crystal; symmetry; system; theory; remark; net magnetic moment μ [μ_B/atom]
Mg3Mn3Se4Te2; P3m1, trigonal; +3% biaxial strain parallel to (0001); r²SCAN; not the ground state; 1.25